When a neutral vacant antimony site (8-fold site) in triclinic Au₇Sb₃ in P1̄, #2 (30-atom supercell, Au-rich conditions) is calculated with HSE06 hybrid DFT (remark: doubtful: it includes the strain energy of another functional's geometry), the defect formation energy is 0.81 eV.
We ran r2SCAN meta-GGA on a neutral vacant arsenic site (site 3 of 4) in monoclinic AlInAsSb in Cm, #8 (32-atom simulation cell, with respect to the elemental phases) and found that its defect formation energy is 3.32 eV.
We ran optB88-vdW on a neutral nitrogen interstitial in hexagonal Ga₂Ag₃Ca in P6/mmm, #191 (36-atom simulation cell, with respect to the elemental phases) (remark: doubtful: it includes the strain energy of another functional's geometry) and found that its defect formation energy is 0.28 eV.
We ran r2SCAN meta-GGA on a neutral vacant nickel site (site 1 of 2) in cubic Al₁₆Ni₇Ti₆ in Fm3̄m, #225 (29-atom simulation cell, with respect to the elemental phases) and found that its defect formation energy is 1.82 eV.
We ran HSE06 hybrid DFT on a neutral vacant rubidium site in monoclinic KRbSe₅ in Cm, #8 (28-atom simulation cell, with respect to the elemental phases) (remark: doubtful: it includes the strain energy of another functional's geometry) and found that its defect formation energy is 2.99 eV.
We ran r2SCAN meta-GGA on a neutral Sb vacancy (site 2 of 3) in In3Al4P4Sb3 in R3m (42-atom cell, from the pure elements) and found that its defect formation energy is 0.28 eV.
When a neutral Sr vacancy in SrLa2P in Cm (36-atom cell, from the pure elements) is calculated with PET-OMat-S (machine-learned potential), the defect formation energy is 0.68 eV.
When a neutral tellurium-on-sulfur antisite (next to 3 Hf) in trigonal SnHfS₂Te₂ in P3m1, #156 (24-atom simulation cell, with respect to the elemental phases) is calculated with r²SCAN+rVV10 (remark: doubtful: it includes the strain energy of another functional's geometry), the defect formation energy is 1.38 eV.
We ran HSE06 hybrid DFT on a neutral copper-on-niobium antisite (3-fold site) in trigonal CuNb₂CS₂ in P3m1, #156 (24-atom simulation cell, with respect to the elemental phases) (remark: doubtful: it includes the strain energy of another functional's geometry) and found that its defect formation energy is 3.96 eV.
We ran r2SCAN meta-GGA on a neutral magnesium self-interstitial in tetragonal BiInMg₁₄ in P4/mmm, #123 (32-atom simulation cell, with respect to the elemental phases) and found that its defect formation energy is 2.01 eV.
When a neutral vacant cadmium site in orthorhombic CdMgTe₂ in Pmn2₁, #31 (32-atom simulation cell, with respect to the elemental phases) is calculated with r²SCAN+D4 (remark: doubtful: it includes the strain energy of another functional's geometry), the defect formation energy is 3.43 eV.
We ran AM05 on a neutral hydrogen interstitial in orthorhombic Mg₃Rb₂GeP₄ in C222, #21 (30-atom simulation cell, with respect to the elemental phases) (remark: doubtful: it includes the strain energy of another functional's geometry) and found that its defect formation energy is 0.69 eV.
We ran HSE06 hybrid DFT on a neutral scandium-on-magnesium antisite in hexagonal Rh₂Sc₃Mg₃ in P6̄2m, #189 (24-atom simulation cell, with respect to the elemental phases) (remark: doubtful: it includes the strain energy of another functional's geometry) and found that its defect formation energy is 0.33 eV.
When a neutral barium self-interstitial in tetragonal Zn₄Au₃MgBa₂ in P4̄m2, #115 (30-atom simulation cell, with respect to the elemental phases) is calculated with r2SCAN meta-GGA (remark: doubtful: it includes the strain energy of another functional's geometry), the defect formation energy is 2.81 eV.
When a neutral Al vacancy (site 1 of 2) in Ga4Al2PAs5 in P1 (24-atom cell, from the pure elements) is calculated with r²SCAN+rVV10 (remark: doubtful: it includes the strain energy of another functional's geometry), the defect formation energy is 4.21 eV.
We ran r2SCAN meta-GGA on a neutral hafnium-on-titanium antisite in triclinic Ti₂Hf₂N₃ in P1̄, #2 (35-atom simulation cell, with respect to the elemental phases) and found that its defect formation energy is 0.65 eV.
We ran BEEF-vdW on a neutral mercury self-interstitial in orthorhombic Hg₄CdS₂Se₃ in Imm2, #44 (30-atom simulation cell, with respect to the elemental phases) (remark: doubtful: it includes the strain energy of another functional's geometry) and found that its defect formation energy is 2.25 eV.
We ran HSE06 hybrid DFT on a neutral sodium-on-tantalum antisite (site 2 of 2) in trigonal Ta₃Sr₂NaO₉ in P3̄m1, #164 (30-atom simulation cell, with respect to the elemental phases) (remark: doubtful: it includes the strain energy of another functional's geometry) and found that its defect formation energy is -0.38 eV.
We ran r2SCAN meta-GGA on a neutral Rh-on-Ga antisite in RuRhGa2 in P4/mmm (32-atom cell, from the pure elements) and found that its defect formation energy is 1.85 eV.
When a neutral zinc-on-aluminum antisite (site 2 of 3) in orthorhombic Al₃Zn₃Ta₂ in Pmmm, #47 (32-atom simulation cell, with respect to the elemental phases) is calculated with HSE06 hybrid DFT (remark: doubtful: it includes the strain energy of another functional's geometry), the defect formation energy is -0.04 eV.
When a neutral vacant selenium site in tetragonal CuTlSe in P4/nmm, #129 (24-atom simulation cell, with respect to the elemental phases) is calculated with PET-MAD-S 1.6 (machine-learned potential) (remark: doubtful: it includes the strain energy of another functional's geometry), the defect formation energy is 1.93 eV.
We ran r2SCAN meta-GGA on a neutral phosphorus-on-nickel antisite (next to 2 Ge and 2 P) in tetragonal Ni₄La₂GeP₃ in P4mm, #99 (30-atom simulation cell, with respect to the elemental phases) and found that its defect formation energy is 1.91 eV.
When a neutral Cu interstitial in Mg2VIn3S8 in R-3m (28-atom cell, from the pure elements) is calculated with r2SCAN meta-GGA (remark: doubtful: the reference from which the result counts may be unsound), the defect formation energy is -0.01 eV.
When a neutral Ru vacancy in RuIr3 in Pm-3m (32-atom cell, Ru-rich) is calculated with HSE06 hybrid DFT (remark: doubtful: it includes the strain energy of another functional's geometry), the defect formation energy is 1.94 eV.
When a neutral H vacancy in LiHSe in Cc (72-atom cell, from the pure elements) is calculated with r2SCAN meta-GGA, the defect formation energy is 1.12 eV.
When a neutral aluminum-on-nickel antisite (next to 3 Al, 4 Hf and 4 Ni) in trigonal Al₂CuNi₃Hf₂ in P3m1, #156 (32-atom simulation cell, with respect to the elemental phases) is calculated with r2SCAN meta-GGA, the defect formation energy is 0.60 eV.
We ran DFT (PBEsol) on a neutral copper interstitial in rhombohedral GeSi₁₃ in R3, #146 (28-atom supercell, Si-rich conditions) and found that its defect formation energy is 1.31 eV.
We ran SevenNet-0 (machine-learned potential) on a neutral vacant nickel site (site 4 of 4) in monoclinic Ni₄MoTiSi₉ in Cm, #8 (45-atom simulation cell, with respect to the elemental phases) and found that its defect formation energy is 1.61 eV.
When a neutral hafnium-on-rhodium antisite in hexagonal Ni₂Rh₃Hf₃B in P6̄2m, #189 (27-atom simulation cell, with respect to the elemental phases) is calculated with BEEF-vdW (remark: doubtful: it includes the strain energy of another functional's geometry), the defect formation energy is 2.25 eV.
We ran BEEF-vdW on a neutral boron interstitial in tetragonal AgPd₂Sc₂ in P4/mbm, #127 (30-atom simulation cell, with respect to the elemental phases) (remark: doubtful: it includes the strain energy of another functional's geometry) and found that its defect formation energy is 1.12 eV.
We ran DFT (PBEsol) on a neutral vacant indium site in tetragonal InZr₂ScN in P4/mmm, #123 (30-atom simulation cell, with respect to the elemental phases) and found that its defect formation energy is 3.39 eV.
We ran OFR2 on a neutral sulfur-on-selenium antisite in monoclinic NaSeAsS in Cc, #9 (32-atom simulation cell, with respect to the elemental phases) (remark: doubtful: it includes the strain energy of another functional's geometry) and found that its defect formation energy is -0.08 eV.